Calculated properties

We ran anisotropic Eliashberg theory in r2SCAN on Cu2Sc in Imma and found that its anisotropic Migdal–Eliashberg critical temperature T_c (r²SCAN, SOC-corrected where applicable) is 1.4 K.

We ran r²SCAN on a (111)-oriented surface of Cu4Pd in P42/m and found that its surface energy σ is 1.7 J/m^2.

We ran r²SCAN on Mg23Ba6 in Fm-3m (remark: the magnetic order is undecided) and found that its net spin moment is 0.0 μB per atom.

We ran r²SCAN on Cu2ZnSiTe2Se2 in C2 and found that its E_form is -0.3 eV/atom.

When Bi16O25 in I-42m is calculated with r2SCAN+rVV10, the maximum local moment m_max is 0.49 μ_B, the μ_0M is 0.04 T and the energetic preference for ferromagnetism over the lowest-lying alternative ordering is 4 meV per magnetic atom.

We ran r²SCAN on Bi4Ba3O12 in Im-3m and found that its net spin moment is 0.0 μB per atom.

We ran HSEsol on Mg3Ge9B36C in R3m and found that its mean atomic volume is 10 Å3/atom.

When a (101)-oriented surface of CuLa2Sb4 in P-4m2 is calculated with r2SCAN+rVV10, the surface energy σ is 0.9 J/m^2.

When AlPtHf in P-62m is calculated with r²SCAN, the mean atomic volume is 17 Å3/atom.

We ran r²SCAN on ε-zinc hydroxide and found that its E_form is -1.3 eV/atom. Experiment gives Zn(OH)2 (P212121) a formation enthalpy of -641.9 kJ/mol (single crystal, 298 K).

When Sr4Cu2O7 in P21/c is calculated with r2SCAN+rVV10, the bulk modulus is 110 GPa.

We ran r²SCAN on a (21-3)-oriented surface of AlAg3Mg in P21/c and found that its surface energy σ is 0.9 J/m^2.